CCSD(T)-corrected RPA+rSE//r2SCAN+rVV10 predicts that H2S adsorbed on α-quartz SiO2(0001) with 9.7 F per nm² (coverage 0.70 per nm², intact) (remark: not checked against measurements) has an E_ads (negative for stable adsorption) of -0.18 eV.
rev-vdW-DF2//r2SCAN+rVV10 gives Pt(MeCp)Me3 adsorbed on hydroxylated monoclinic HfO2(-111), with 2.3 terminal OH and 2.3 bridging OH per nm² (coverage 0.76 per nm², intact) (remark: not checked against measurements) an E_ads (negative for stable adsorption) of -0.75 eV.
RPBE-D3//r2SCAN+rVV10 gives H₂S on clean Si(111)-(2×2) with adatoms and rest atoms (coverage 0.65 per nm², intact) (remark: the same calculation in r2SCAN+rVV10 missed its lab check; at best metastable, as a reacted form is lower in r2SCAN+rVV10) an E_ads (negative for stable adsorption) of -0.32 eV.
RPBE-D3//r2SCAN+rVV10 gives CoCp(CO)2 adsorbed on amorphous Al2O3 with 7.2 OH per nm² (coverage 0.90 per nm², intact) (remark: not checked against measurements; one small patch, and a learned potential made the glass; the surface is metastable, as it has a lower form) an E_ads (negative for stable adsorption) of -0.82 eV.